| crystal | space group | system | theory | remark | result |
|---|---|---|---|---|---|
| W2Mo2S7Se | Pm, #6 | - | r2SCAN+D3(BJ) | - | lattice constant a 5.516 Å; lattice constant b 3.185 Å; lattice constant c 12.46 Å; density 6.544 g/cm³; mean distance to the nearest neighbour 2.410 Å; β of the conventional cell 90.03 ° |
| Hf3Si3N8 | Pm, #6 | - | WC | - | formation energy -1.47 eV per atom |
| BaAl2TiO6 | P4/mmm | at 1.5 GPa | GGA-PBE | - | computed smallest direct gap 0.898 eV |
| SnGeSi4N8 | Pm, #6 | - | GFN1-xTB (tight binding) | without LO-TO splitting | highest zone-center phonon 939 cm⁻¹ |
| TiPtNi2Si4 | Pm, #6 | - | GGA-PBE | - | density of states within about 0.2 eV of the Fermi level 0.499 states/eV per atom |
| GeSc4Te7 | P-3m1, #164 | - | LDA | - | electron effective mass 0.60 electron masses |
| Ir5Sn7 | I4mm | - | GGA-PBEsol | - | computed band gap 0.00 eV |
| ordered Ga0.8Al0.2Sb | I-4m2, #119 | - | MACE-MPA-0+D3(BJ) (machine-learned potential) | - | volume 28.7 Å³ per atom |